Within rev-vdW-DF2, Ru(acac)(CO)2 adsorbed on Al/Ru-terminated RuAl(110) (acac: acetylacetonate) is found to have a nearest surface Al distance from adsorbate Ru of 2.37 angstrom, a shortest bond from adsorbate Ru to surface Ru of 2.69 angstrom, a nearest surface Ru distance from adsorbate C of 1.98 angstrom, a nearest surface Ru distance from adsorbate O of 2.25 angstrom, a longest C-C bond length in the adsorbate of 1.52 angstrom and a largest Ru-O bond length inside the adsorbate of 2.23 angstrom.